compound & symmetry & theory & remark & formation energy from the elements [eV/atom] \\
\hline
trigonal Ti₂S₂SeTe & P3m1, No. 156 & PET-OMat-S (machine-learned potential) & doubtful: it includes the strain energy of another functional's geometry & -1.09 \\